First-principles data

PBEsol (partly with r²SCAN force constants) + T-matrix and Boltzmann transport predicts that substitutional Zn on the In site (Zn_In) in cubic InAs (F4̄3m, #216) (charge -1, no free-carrier scattering, 1e20 defects/cm³) (remark: the same calculation in r2SCAN missed its lab check on dopants that give free carriers; the defect's scattering is probably a little low; the change in the bonds probably reaches beyond the atoms calculated; the host's gap nearly or wholly closes in this functional) has a lattice thermal conductivity κ_L at room temperature for a boundary mean free path of 20 nm of 2.94 W/m-K, a lattice thermal conductivity κ_L at room temperature for a boundary mean free path of 100 nm of 6.08 W/m-K and a lattice thermal conductivity κ_L at room temperature for a boundary mean free path of 1000 nm of 11.7 W/m-K.